Calculated properties

r2SCAN run on zinc-blende GaAs (F-43m), As on Ga's site next to Mg on Ga's site, charge +1 finished: Bader charge of one As atom 4.3 Å from the defect center (higher value of the 2 types at that distance) = -0.43 e, Ga Bader charge (mean of 4 atoms, 5.3 Å from defect centre) = 0.67 e, Bader charge of one Ga atom 6.0 Å from the defect center = 0.67 e
optB88-vdW//rev-vdW-DF2 run on reaction HfCpCl* → HfCl* + (Cp)* on Si-terminated HfSi(210) (axes b < c < a) (remark: this method puts whole depositions too far uphill) finished: surface reaction energy ΔE, each adsorbate in its own cell = 1.43 eV
r2SCAN run on Si dangling bond back-bonded to three Si atoms near the HfSiO4/Si(001) interface, 0.5 Å into the Si from interface 2, the lower (001) face of Si against HfSiO4, total charge 0, reaction: Si-F + H2O → Si-OH + HF (remark: one path at one site in one model; an end point may not be fully relaxed; not checked against measurements) finished: Ea,fwd = 0.58 eV, reverse reaction barrier = 0.61 eV, energy of reaction (final minus initial state) = -0.03 eV
ωB97M-V/C-PCM//B3LYP-D4 run on acid hydrolysis of the Si–O bond in the SiO2 cluster model Si(OH)2F-OSi(OH)3 by aqueous H3O⁺, 4 additional explicit H₂O, etchant at 1 mol L⁻¹, associative reaction path (remark: this method missed its lab check; in ωB97M-V/SMD it lies below a neighboring minimum, so is no barrier from that side; probably too high, as the hydronium must stay beside the bond) finished: Gibbs free energy of the second transition state (H transfer) relative to the separated reactants at 25 °C = 53.7 kJ mol⁻¹
PBEsol ΔSCF on r2SCAN geometries run on A-type lanthanum oxide, substitutional Y impurity at the La site adjacent to a substitutional Zr impurity at the La site, charge +1, on the O site with 4 La at 2.37 to 2.45 Å, atom: Zr with 6 O at 2.11 to 2.21 Å, part of the defect (remark: such values missed their lab check, which had only other elements) finished: Zr 3d BE shift referenced to the zirconium-on-lanthanum defect with charge +1 = -0.07 eV
HSE06 run on ordered Hf0.5Zr0.5O2 (No. 7), substitutional Sr impurity at the Hf site adjacent to an interstitial H atom, polar orthorhombic phase, Hf and Zr in alternate (001) planes, charge 0, spin 1/2, about C1 symmetry, nucleus: Sr with 8 O at 2.30 to 3.03 Å and 1 H at 2.81 Å, part of the defect, 2.32 Å from the atom with the most spin (remark: this charge is never the stable one) finished: f-projected spin magnetization within the atom's PAW sphere = 0.003 electrons
r2SCAN+rVV10 run on amorphous Al2O3 with a surface OH density of 7.2 nm⁻², surface O atom (bonded to 3 Al, and to Ti of the adsorbate; 1.8 Å below the adsorbate-free surface's top heavy atom) beside intact adsorbed Ti(OiPr)4, θ = 0.45 nm⁻² (remark: one small patch, and a learned potential made the glass; the surface is metastable, as it has a lower form; a bond of the surface opens) finished: distance from O to its nearest bonded Al neighbour = 1.82 Å, maximum O–Al bond length = 1.92 Å, d(O–Ti_ads) = 2.28 Å
r2SCAN run on rhodium silicide (No. 62), vacancy-assisted Cu migration, Rh-site species + V_Rh pair, cell setting with b < a < c (remark: not checked against measurements) finished: Eb(solute–vacancy), with Eb > 0 for attraction = 0.40 eV